Simulation summary

MACE-MPA-0 (machine-learned potential) predicts that Be₃CdS₃Se [Pmm2] (+1.5% uniaxial strain along [100]) (remark: without LO-TO splitting) has a highest phonon wavenumber at q = 0 (without LO–TO splitting) of 564 cm^-1.

DFT-PBEsol predicts that Ca₂GaIn₃Te₈ [Pm] (+3.6% biaxial strain in the (010) plane, other dimensions held) has an E(ε) − E(0) of 17.53 meV per atom and an average in-plane stress (tensile positive) of 2.204 GPa.

DFT-HSE06 predicts that BaSr3O4 [Pm-3m] (-2% biaxial strain in the (001) plane) has a calculated density of 5.429 g/cm³, a ⟨dNN⟩ of 2.579 angstrom, a minimum first-shell distance around Sr of 2.579 angstrom, a longest Sr bond length in the first coordination shell of 2.668 angstrom and a strain perpendicular to the (001) plane of 1.373 %.

DFT (LDA) predicts that Ti3InB [Pm-3m] (remark: without LO-TO splitting) has a highest phonon wavenumber at q = 0 (without LO–TO splitting) of 699 cm^-1.

DFT-PBEsol gives HfNYZr₂ [P4/mmm] a bulk modulus B0 of 124 GPa.

DFT-PBEsol predicts that KLiTe₂Zn [P3m1] has a cell volume per atom of 28.5 Å^3/atom.

PBEsol+D3 gives BiOSe [I4/mmm] a hole conductivity effective mass (directional harmonic mean) of 0.136 mₑ, a G_VRH of 16.82 GPa, a Young's modulus (Voigt–Reuss–Hill average) of 47.34 GPa, an elastic stiffness constant C11 of 143.2 GPa and an elastic stiffness constant C12 of 88.76 GPa.

DFT-r2SCAN gives C₂SeSnZr₄ [P-6m2] a bulk resistivity at room temperature of 29.3 μΩ·cm.

DFT-HSE06 gives NW [Cm] an electronic density of states near the Fermi level (within about 0.2 eV) of 0.092 states/eV per atom.

DFT-r2SCAN predicts that AsB₂K₆P₃ [P1] has a hole conductivity effective mass (directional harmonic mean) of 1.165 mₑ, a max. Γ phonon freq. (computed cell) of 1128 cm^-1 and a mixing enthalpy with respect to C2/c K₃BP₂ and C2/c K₃BAs₂ of 0.251 meV per atom.

CAM-B3LYP gives CsLi₂Sb [Amm2] a calculated E_gap of 3.46 eV.

SevenNet-0 (machine-learned potential) predicts that ZrRuCoSi2 [I-4m2] has a bulk modulus B0 of 179 GPa.

GW (G0W0 from PBE) gives Mg2FeH6 [Fm-3m] (at 20 GPa) a calculated Eg^dir of 3.175 eV.

r2SCAN+SOC gives C₅Mn₄ [I4/m] an electronic density of states near the Fermi level (within about 0.2 eV) of 0.395 states/eV per atom, a largest atomic spin magnetic moment of 2.481 Bohr magnetons and a largest orbital moment magnitude on any atom of 0.007 Bohr magnetons.

SevenNet-0 (machine-learned potential) gives AgMo₂Pt [Pmm2] an E_f of 0.05 eV/atom.

DFT-r2SCAN gives SrMg2Sn2 [I4/mmm] (remark: without LO-TO splitting) a highest phonon wavenumber at q = 0 (without LO–TO splitting) of 248 cm^-1.

r2SCAN+D3(BJ) gives As₂CaLaPd₂ [P-3m1] (+3.6% uniaxial strain along [11-20]) (remark: doubtful) an E(ε) − E(0) of 8.552 meV per atom.

GW (G0W0 from r2SCAN) predicts that Mg₃O₄Zn [Pm-3m] has a calculated E_gap of 4.90 eV.

PBEsol+DMFT gives NbRu2In [Fm-3m] a long-time d-shell moment in the paramagnet (maximum over sites) of 0.054 Bohr magnetons and an instantaneous d-shell moment (maximum over sites) of 1.650 Bohr magnetons.

WC gives wurtzite GaAs [P63mc] (-3% biaxial strain in the (11-20) plane) a calculated Eg^dir of 0.306 eV. Experiment gives unstrained GaAs (ZnS type, F-43m) a band gap of 1.35 eV (298 K).

BEEF-vdW predicts that AlCo₂Ni [P4/mmm] has an electronic density of states near the Fermi level (within about 0.2 eV) of 1.176 states/eV per atom, a mean Fermi velocity ⟨vF⟩ of 1.807 10⁵ m/s, a spin polarization near the Fermi level of -79.65 % and a largest atomic spin magnetic moment of 1.418 Bohr magnetons.

DFT-PBEsol predicts that Be₅Pt [F-43m] (-1.2% biaxial strain in the (001) plane) has a cell volume per atom of 8.6 Å^3/atom.

DFT-HSE06 predicts that S₃Sc₂ [R-3c] has a calculated E_gap of 2.60 eV. Measurements on S3Sc2 (Fddd) find a band gap of 2.78 eV.

r2SCAN+D3(BJ) gives Ca₃S₄Sb₂Te₂ [R-3m] (+0.75% biaxial strain in the (0001) plane) a cell volume per atom of 26.3 Å^3/atom.